DFT results

[HSE06 hybrid DFT] NbO2(ClO2) in C2: calculated minimum direct band gap = 3.62 eV